DFT results

Formula	Symmetry	System	Theory	Remark	Tantalum-181 hyperfine A-tensor principal value closest to zero [MHz]	Intermediate-magnitude principal value of the ¹⁸¹Ta hyperfine coupling tensor [MHz]	Largest-magnitude principal value of A(¹⁸¹Ta) [MHz]
monoclinic HfO2	P21/c	La on Hf's site next to Ta on Hf's site, charge +1, spin 1/2, about C1 symmetry, nucleus: Ta with 7 O at 1.89 to 2.23 Å, part of the defect, 3.91 Å from the atom with the most spin	HSE06	transition-metal guests' couplings missed their lab check; the PAW potential made test molecules' isotropic parts too large; the isotropic part lacks core polarization; in a test radical the isotropic part was over 25% off the all-electron value	-0.37	-0.59	-0.72
rutile SnO2	P4_2/mnm, no. 136	tantalum substitutional on tin complexed with a zinc substitutional on tin, charge 0, spin 1/2, about Cs symmetry, nucleus: Ta with 6 O at 1.86 to 2.09 Å, part of the defect, 4.92 Å from the atom with the most spin	HSE06	transition-metal guests' couplings missed their lab check; the PAW potential made test molecules' isotropic parts too large; the isotropic part lacks core polarization; in a test radical the isotropic part was over 25% off the all-electron value	-0.02	-0.06	0.19